When TiTa₂Co₂Si₃ in #63 is calculated with PBE, the mean atomic volume is 13.8 A^3/atom.
When BeV₂O₆ in #139 is calculated with r²SCAN, the mean atomic volume is 22.7 A^3/atom.